DFT results

According to LAK on r²SCAN geometries, a Zn atom (bonded to 5 O; to 4 O without the defect; 2.75 Å from the defect) at interstitial H (charge -1; as a hydroxyl; nearest metals Ga at 2.2 Å, Ga at 2.5 Å, Ga at 2.7 Å, Zn at 2.8 Å and In at 3.0 Å) in a-InGaZnO4 (remark: such values missed their lab check; a learned potential made the glass; metals trap two of the electrons, and in HSE06 such forms are almost never as stable as charge +1; includes a lasting rearrangement of the glass) has a ⁶⁷Zn quadrupole coupling C_Q (eQV_zz/h) of -15.2 MHz.